DFT results

With HSE06, we obtain for SrAg6F8 (space group R-3) a theoretical largest gap near EF of 2.462 eV and a theoretical E_gap (HOMO-LUMO) of 2.462 eV.